First-principles data

MgHgZn₂Te₃Se (P1) by vdW-DF2 (remark: doubtful: it includes the strain energy of another functional's geometry) => energy of mixing ΔE_mix (reference states: MgHgZn₂Te₄ and MgHgZn₂Se₄, both in space group I4̄) 7.236 meV per atom
Ta4N5 (I4/m), B substituting for N (5-fold site), 1 in 20 by r²SCAN+SOC (remark: doubtful: it includes the strain energy of another functional's geometry) => ΔE_sub 2.11 eV